Calculated properties

Calculations on ScZr2Ga9 (space group P4/mmm) with DFT-r2SCAN yield an absorption of a small sphere in water (400 to 700 nm) of 12 μm²/μm³ and an absorption of a small sphere in water (700 to 1350 nm) of 4.5 μm²/μm³.
With DFT-r2SCAN, we obtain for Ta4GaSiC2 (space group P-6m2) a states at the Fermi level per eV per atom of its element (Ta 5d) of 0.48, a states at the Fermi level per eV per atom of its element (Ga 4s) of 0.022, a states at the Fermi level per eV per atom of its element (Ga 4p) of 0.11, a states at the Fermi level per eV per atom of its element (Si 3p) of 0.29 and a states at the Fermi level per eV per atom of its element (C 2p) of 0.069.
With DFT-r2SCAN, we obtain for V2Rh3Pt4 (space group C2/m) an electrons per atom (filled shells, V 3d) of 3.8, a band centre from the Fermi level (filled shells, V 3d) of -2.26 eV, an electrons per atom (filled shells, Rh 4d) of 8.2, a band centre from the Fermi level (filled shells, Rh 4d) of -2.94 eV, an electrons per atom (filled shells, Pt 5d) of 8.9 and a band centre from the Fermi level (filled shells, Pt 5d) of -4.03 eV.
With r2SCAN+rVV10, we obtain for La4CSeS2 (space group P2/m) a resistivity times mean free path along worst axis of 33.5 ×10⁻¹⁶ Ω m².
Calculations on Y2MnRu3 (space group R-3m) with DFT-r2SCAN yield an absorption of a small sphere in water (400 to 700 nm) of 13 μm²/μm³ and an absorption of a small sphere in water (700 to 1350 nm) of 3.2 μm²/μm³.
With r2SCAN+rVV10, we obtain for HoBi (space group Fm-3m) a permittivity at 633 nm (ε1) of 9.6 and a permittivity at 633 nm (ε2) of 13.
With DFT-HSE06, we obtain for C13H14O3S (space group P-1) a calculated least direct gap of 4.26 eV and a calculated band gap with spin-orbit coupling of 4.24 eV.
Calculations on Y2ZrCo2 (space group P4/mbm) with DFT-r2SCAN yield an electrons per atom (filled shells, Y 4d) of 2.1, a band centre from the Fermi level (filled shells, Y 4d) of -1.72 eV, an electrons per atom (filled shells, Zr 4d) of 3.1, a band centre from the Fermi level (filled shells, Zr 4d) of -1.62 eV, an electrons per atom (filled shells, Co 3d) of 7.9 and a band centre from the Fermi level (filled shells, Co 3d) of -1.86 eV.
With DFT-r2SCAN, we obtain for scheelite-type SmAsO4 (remark: 4f levels left out) a gap slope with pressure of 39.6 meV/GPa, a calculated gap slope with log volume of -6.13 eV, a calculated least direct gap slope with log volume of -6.13 eV and a hydrostatic bulk modulus of 155 GPa.
With DFT-r2SCAN, we obtain for Sr6InSi2 (space group Immm) a resistivity times mean free path along worst axis of 142 ×10⁻¹⁶ Ω m² and a spin polarisation of current of -36 %.
Calculations on ZnCoF5 (space group P-1) with r2SCAN+U yield a nearest neighbours (Co–F) of 1.83 Å and a nearest neighbours (Zn–F) of 1.96 Å.
Calculations on MnFe3Pt12 (space group P4/mmm) with DFT-r2SCAN yield a volume of 14.7 Å³ per atom.
With DFT-r2SCAN, we obtain for LuPdGa (space group Pnma) a bulk modulus of 112 GPa.
With DFT-r2SCAN, we obtain for beta-Mg2V2O7 a bulk modulus of 88 GPa.
With DFT-r2SCAN, we obtain for Pd3Ge4 (space group R-3m) a mean Bader basin volume (Pd) of 18.0 Å³ and a mean Bader basin volume (Ge) of 16.9 Å³.
Calculations on Co4Ge5 (space group P-4c2) with DFT-r2SCAN yield an electrons per atom (filled shells, Co 3d) of 8.0, a band centre from the Fermi level (filled shells, Co 3d) of -2.07 eV, an electrons per atom (filled shells, Ge 4s) of 1.5, a band centre from the Fermi level (filled shells, Ge 4s) of -8.90 eV, an electrons per atom (filled shells, Ge 4p) of 2.7 and a band centre from the Fermi level (filled shells, Ge 4p) of -3.94 eV.